When Sn5MgO6 (P4mm) (+2.25% biaxial strain in the (001) plane) is calculated with r2SCAN+D3(BJ), the unit-cell edge length a is 3.906 angstrom, the length of lattice vector c is 13.92 angstrom, the crystallographic density D_x is 5.581 g cm⁻³, the mean NN distance is 2.179 angstrom, the shortest bond length from Sn to its first coordination sphere is 2.222 angstrom and the distance from Sn to its farthest first-shell neighbor is 2.266 angstrom.
When BaSrTi2O6 (Pm) is calculated with DFT-r2SCAN (remark: doubtful: it includes the strain energy of another functional's geometry), the ΔE_f is -3.4 eV/atom.